When a Zn atom (bonded to 3 O and 1 H; to 4 O without the defect; 2.00 Å from the defect) at an O vacancy holding one H (charge +1; as H on metal; the missing O was bonded to 1 In, 1 Ga and 1 Zn; nearest metals Ga at 1.7 Å, Zn at 2.1 Å, In at 2.3 Å, Zn at 2.8 Å and Zn at 3.0 Å) in InGaZnO₄ in the amorphous phase is calculated with HSE06 on r²SCAN geometries (remark: such values missed their lab check; a learned potential made the glass), the QCC C_Q for Zn-67 is 42.2 MHz.